Computed values

With GGA-PBE, we obtain for a substitutional Ga dopant (GaGe) in Ge in R-3m, rhombohedral (under +1.6% of biaxial strain in the (111) plane, 3.12% Ga) a lattice constant a of 4.141 Å, a lattice constant c of 9.941 Å, a mean distance from the doped site to its 4 nearest neighbours of 2.502 Å and a change in volume per atom of 0.134 %.

With r²SCAN, we obtain for the (110) surface of cristobalite-like GeSe2 in I-42d (8.2 Å film) (remark: doubtful: it includes the strain energy of another functional's geometry) a surface energy of 0.49 J/m².

Calculations on SnSiO4 in P21/c, monoclinic with GGA-PBEsol yield an electron effective mass of 0.29 electron masses.

With RPBE, we obtain for the (010) surface of AgPS3 in C2/m, monoclinic (13.5 Å film) an electron affinity of 3.67 eV.